Compound  Space group  System  Method  Formation energy [eV]
NiTeS2  R-3m  neutral Te vacancy, 28-atom cell, from the pure elements  r2SCAN meta-GGA  -0.72